Q: What does r²SCAN+rVV10 give for the reaction Si-C + HCl → Si-Cl + H-C of one molecule with one Si-C bond in SiCO glass without hydrogen (carbon content 9 at.%, represented by Si42C10O64) (at one 1.88 Å bond picked for a low transition state, with the attacked Si bonded to 2 O and 2 C, and the leaving C to 4 Si at angles of 87°, 109° and 139° to the bond) (remark: not checked against measurements; the glass is a bond-switching model)?
A: The energy of the molecule beside the bond before it reacts (relative to the free gas and the empty glass) is -0.44 eV.